compound	space group	case	method	remark	result
the second intermediate in the aqueous cleavage of the Si-O bond of SiF3-OAs(OH)2 (a cluster model of arsenic-doped oxide) by HF	-	3 further explicit waters, etchant at 1 mol/L, associative path; at this point: adduct	ωB97M-V/SMD//B3LYP-D4	-	Si-O Wiberg bond order (bond to the leaving group) 0.53; intrinsic atomic orbital charge on the central Si 1.98 e; intrinsic atomic orbital charge on the leaving O -0.90 e
reaction Mo((CH3)3CN)2(N(CH3)2)* → Mo((CH3)3CN)2* + N(CH3)2* on Si-terminated tetragonal MoSi2(112)	-	-	harmonic transition-state theory on r2SCAN+rVV10//rev-vdW-DF2	the same calculation in rev-vdW-DF2 missed its lab check on barriers; the barrier may be too low, as DFT didn't follow the whole path	log10 of the forward rate constant in s⁻¹ (200 °C) 8.6; log10 of the forward rate constant in s⁻¹ (300 °C) 9.5; log10 of the forward rate constant in s⁻¹ (400 °C) 10.1; log10 of the backward rate constant in s⁻¹ (300 °C, per site at unit coverages) 0.5
EI fragmentation AsI + e⁻ → I⁺ + As + 2e⁻ in the gas phase	-	-	PBE0-D3(BJ)//ωB97X-D3(BJ)	not checked against measurements	thermochemical threshold energy at 0 K 12.58 eV
amorphous MoO$_3$ slab with a surface OH density of 4.1 per nm², modeling the native oxide on molybdenum	-	Hf(NO3)4 adsorbed, 1.46 nm² cell, gas at 10 Pa	transition-state theory on ωB97M-V//r2SCAN+rVV10	not checked against measurements; one patch of a glass that a learned potential made	log10 of the equilibrium fractional coverage by the intact molecule, ignoring reactions (250 °C) -6.0
Ca-doped polar orthorhombic HfO$_2$ (Pca2₁) with Ca on 3.12% of cation sites and charge-compensating vacancies on 1.56% of O sites	-	(111) film at +1% biaxial strain, one quasi-random Hf31CaO63 cell, uniform polarization reversal with oxygen crossing the cation planes, through Pbcm	DFT (LDA)	the same calculation in r2SCAN+rVV10 missed its lab check; real films switch at far lower fields	intrinsic coercive field from the path's steepest slope (forward) 21.0 MV/cm; intrinsic coercive field from the path's steepest slope (backward) 19.4 MV/cm
a-Al$_2$O$_3$ (7.2 OH/nm²)	-	Cl atom (in Cl3Hf; bonded to Hf; Cl-Hf 2.42 Å) of the adsorbed product of the step O-H* + HfCl4 → O-HfCl3* + HCl, coverage 0.90 per nm²	r2SCAN+rVV10	one small patch, and a learned potential made the glass; the surface is metastable, as it has a lower form; the product may have lower forms	height above the adsorbate-free surface's top heavy atom 0.0 Å
reaction HMe-amd* → Me-amd* + H* on Al/Co-terminated CoAl(110)	-	HMe-amd: N,N'-dimethylacetamidine, Me-amd: N,N'-dimethylacetamidinate	rev-vdW-DF2	not checked against measurements	reaction energy (each species adsorbed separately) -0.61 eV
monoclinic HfO2	P21/c	Mo on Hf's site	DD-RSH-CAM	less sure for a partly filled d or f shell	transition level above valence band (+2/+1) 2.42 eV; transition level below conduction band (+2/+1) 4.36 eV; transition level above valence band (+1/0) 3.03 eV; transition level below conduction band (+1/0) 3.75 eV; transition level above valence band (0/-1) 4.45 eV; transition level below conduction band (0/-1) 2.33 eV
α-cristobalite SiO2(101) with 4.9 Si-H per nm²	-	etch step (*O)3SiH + HF(g) + HF(g) → (*O)2SiHF + *OH + HF(g) (HF breaking the Si-O back bond, with a second HF as the proton's relay), 1.63 nm² cell	HSE06-D3(BJ)//r2SCAN+rVV10 with a ωB97M-V cluster correction	not checked against measurements; a better way to the gas may need less	desorption energy of the gaseous product 0.33 eV
SiMe3F adsorbed on bare RuAl(110)	-	coverage 1.00 per nm², reacted: split into SiC2H6F (on Ru) and CH3 (on Ru), 1 Si-C bond opened	rev-vdW-DF2	the same calculation in r2SCAN+rVV10 missed its lab check; other products may be lower	reactive adsorption energy from the gas (negative if exothermic) -0.90 eV
pristine Cu(100)	-	ordered monolayer of the thiol C10H5F17S (R-SH → RS* + ½ H2, R = 1H,1H,2H,2H-perfluorodecyl), 2.63 molecules per nm², 1 per cell	r2SCAN+rVV10 on rev-vdW-DF2 geometries	not checked against measurements	work function of the uncoated surface 4.66 eV
interstitial O at the Σ3 (112)[1-10] symmetric tilt grain boundary in L12 Al3Sc	-	one solute atom per 1.64 nm²	RPBE	not checked against measurements	segregation energy from an interstitial site in bulk Al3Sc (negative if bound) (most stable site) -1.03 eV
the reaction SiFI2* → SiI2* + F* on Si-terminated NiSi2(111)	-	-	rev-vdW-DF2	this method missed its lab check; a reactant or product has no intact minimum	activation barrier from the adsorbed reactant 0.96 eV
gaseous IrOCl	-	name: chlorooxoiridium	ωB97X-D3(BJ)	-	harmonic wavenumber (mode 1 of 3 in ascending order) 113 cm-1; harmonic wavenumber (mode 2 of 3 in ascending order) 423 cm-1; harmonic wavenumber (mode 3 of 3 in ascending order) 1070 cm-1
a bilayer of α-In2Se3-type Ga2Se3 (fourfold side up) on α-In2Se3-type Ga2Se3 (fourfold side down) in AbBcA AbCcA stacking	-	sites lettered from the bottom, anions in capitals	optB86b-vdW	not checked against measurements; sensitive to the choice of valence shells	energy relative to AbBcA BcAaB stacking 93.28 meV per unit cell; interlayer spacing between the facing atomic planes 3.820 Å
reaction Ru(EtCp)2* → Ru(cyclo[C(CHCH3)CHCHCHCH])(EtCp)* + H* on Ru(0001) precovered with 1.3 (EtCp) per nm²	-	1.59 nm² cell	RPBE//rev-vdW-DF2	any barrier to entering the layer is left out	energy of the transition state relative to the gas-phase reactant 2.05 eV
AlMe3 adsorbed on β-Si3N4(10-10) with 4.5 NH2 and 4.5 NH per nm²	-	coverage 0.76 per nm², intact	r2SCAN+rVV10	not checked against measurements	adsorption energy (against half a free Al2Me6 molecule) -1.05 eV
C40 TaSi2	P6222	(10-10) top surface, current along [-12-10], single crystal with fully diffuse surfaces	r2SCAN + a Boltzmann size-effect model	not checked against measurements; its bulk resistivity comes from a calculation that missed its lab check	thin-film resistivity at 295 K (5 nm thick) 51.2 μΩ cm; thin-film resistivity at 295 K (10 nm thick) 44.7 μΩ cm; thin-film resistivity at 295 K (20 nm thick) 41.0 μΩ cm
an isolated pair of neutral Cl and Ni atoms	-	lowest electronic state found, head-on collision, by centre-of-mass energy	scalar-relativistic r2SCAN	not checked against measurements	distance of closest approach (at 1000 eV) 0.484 Å; distance of closest approach (at 3000 eV) 0.3245 Å
SiH$_2$BrI⁺ → Br⁺ + SiH$_2$I in the gas phase	-	-	ωB97M-V//ωB97X-D3(BJ)	not checked against measurements	dissociation energy at 0 K 5.90 eV
gaseous Ir(Me-amd)(CO)	-	name: carbonyl(N,N'-dimethylacetamidinato)iridium	binary-encounter-Bethe (BEB) theory on Hartree-Fock orbitals with an ωB97M-V threshold	not checked against measurements; Hartree-Fock's electronic state may differ from DFT's	total electron-impact ionization cross section at 50 eV 21.7 Å²; total electron-impact ionization cross section at 70 eV 23.2 Å²; total electron-impact ionization cross section at 100 eV 22.9 Å²; total electron-impact ionization cross section at 200 eV 18.6 Å²; total electron-impact ionization cross section at 500 eV 11.1 Å²; total electron-impact ionization cross section at 1000 eV 6.77 Å²
transition state of the gas-phase ligand exchange Ir(acac)(CO)2 + Al(CH3)2Cl → IrCl(CO)2 + Al(acac)(CH3)2	-	singlet path, step 2 of 2; acac: acetylacetonate	ωB97X-D3(BJ)	-	magnitude of the imaginary frequency 56 cm-1; total Hirshfeld charge on the first reactant's atoms 0.14 e
tetragonal TaP	I4$_1$md	freestanding 0.5 nm (100) film, 3 atomic layers	DFT-r2SCAN	this method missed its lab check on elements' work functions; magnetic here, unlike the bulk, perhaps spuriously	work function 4.82 eV
amorphous phase of In-Ga-Zn-O with 1:3:2 cation stoichiometry	-	O atom (of a hydroxyl; neighbours Ga at 1.97 Å (which has 4 O), Zn at 2.00 Å (4 O), Zn at 2.08 Å (4 O); H at 1.013 Å; 1.01 Å from the defect) at interstitial H (charge +1; as a hydroxyl; nearest metals Ga at 2.5 Å, Zn at 2.6 Å, Zn at 2.6 Å, Zn at 2.7 Å and Zn at 2.7 Å)	HSE06 ΔSCF on r2SCAN geometries	a learned potential made the glass; without the cell's charged background, about 0.2 eV higher per unit of positive charge	core-level O 1s binding-energy shift (relative to its element's mean in the defect-free film) 1.66 eV
zinc-blende InP	F-43m	Sb on In's site, neutral	DFT-HSE06	from a small supercell, whose images affect the defect strongly; the force constants are rough	on-site force constant of Sb (in any direction) 8.0 eV/Å²
amorphous ternary oxide containing indium and zinc in a mole ratio of 1 to 1	-	H atom (of a hydroxyl; nearest O at 1.007 and 1.60 Å; its O has In at 2.20 Å (which has 4 O), In at 2.24 Å (6 O), In at 2.27 Å (5 O)) at interstitial H (charge -1; as a hydroxyl; nearest metals Zn at 2.3 Å, In at 2.5 Å, In at 2.6 Å, In at 2.8 Å and In at 2.8 Å)	HSE06 on r2SCAN geometries	such values missed their lab check, which had only other elements; a learned potential made the glass; metals trap two of the electrons, and in HSE06 such forms are almost never as stable as charge +1; includes a lasting rearrangement of the glass	quadrupole coupling C_Q of ²H 0.175 MHz; field-gradient asymmetry η 0.07
a free-standing (111) film of 5 cation layers cut from monoclinic (P21/c) ZrO2	-	with 4 H2O taken up on each face per 49 Å² cell	r2SCAN+rVV10	not checked against measurements; sensitive to the arrangement of H; the k-mesh can miss a band edge	ionisation energy (mean of both faces) 6.42 eV; electron affinity (mean of both faces) 2.11 eV; calculated band gap (counting any surface states) 4.3 eV
Ge(100)-(2×1), with one Cl on each dimer atom	-	etch step Cl2(g) → Cl (on its neighbour Ge) + Cl (on the site's own Ge), with the surface's Ge-Ge (the named bond) parted (the first reaction of Cl2 near the Ge-Ge back bond of (*Ge)2GeCl2; once the site has reacted with 1 Cl2), 1.28 nm² cell	r2SCAN+rVV10	this method missed its lab check on barriers; another bond may react more easily; includes the strain of a crowded layer	activation barrier (from the adsorbed state) 0.41 eV; transition-state energy (relative to the separated reactants) 0.19 eV; reverse barrier 2.44 eV; overall barrier (largest rise from any state to a later one) 0.41 eV
Cu$_2$O(100) with 5.6 bridging OH per 100 Å² (model for the native oxide on copper)	-	reaction Ru(EtCp)2 → C14H17Ru* + H* (by C-H scission, and then H2O leaves to the gas; Ru(EtCp)2 = bis(ethylcyclopentadienyl)ruthenium) at a full inhibitor layer of acetic acid (bound by AcOH + OH* → C2H3O2* + H2O; 5.6 per nm²), less one molecule per cell,, 1.43 nm² cell	r2SCAN+rVV10	not checked against measurements	transition-state energy (relative to the separated reactants) 0.79 eV; activation barrier (from the adsorbed state) 1.54 eV; shift of the transition-state energy by the inhibitor (inhibited less uninhibited surface, each at its best site) 0.28 eV; reaction energy (from the separated reactants to the adsorbed products) 0.33 eV; reaction energy (from the separated reactants to the separated products) 1.25 eV
amorphous phase of In-Ga-Zn-O with 4:2:3 cation stoichiometry	-	O atom (bonded to 3 In and 1 Ga; 3.94 Å from the defect) (the lower in shift of 2 such) at an O vacancy holding two H (charge +2; as one H on metal and a hydroxyl; the missing O was bonded to 4 In; nearest metals In at 2.1 Å, In at 2.3 Å, In at 2.6 Å, In at 2.6 Å and In at 3.3 Å)	DFT-r2SCAN	not checked against measurements; a learned potential made the glass; without the cell's charged background, about 0.2 eV higher per unit of positive charge; with the core hole its sign may differ	initial-state O 1s binding-energy shift (relative to its element's mean in the defect-free film) 0.38 eV; initial-state O 1s binding-energy shift (relative to the same atom without the defect) 0.15 eV
YNi2	Fd-3m	r2SCAN structure	r2SCAN+SOC + Boltzmann transport with a constant relaxation time	the same calculation in r2SCAN missed its lab check on Hall coefficients for a constant mean free path; the mean Hall coefficient's sign depends on the scattering that is assumed	ordinary weak-field Hall coefficient at 295 K (negative if electron-like) 3.11 ×10⁻¹⁰ m³/C
MoO(CH$_3$)Cl$_3$* + H* → MoOCl$_3$* + CH$_4$* on Mo(110)	-	-	harmonic transition-state theory on r2SCAN+rVV10//rev-vdW-DF2	the same calculation in rev-vdW-DF2 missed its lab check on barriers; only an estimate, as no saddle converged; a reactant or product has no intact minimum	log10 of the backward rate constant in s⁻¹ (300 °C, per site at unit coverages) 1.6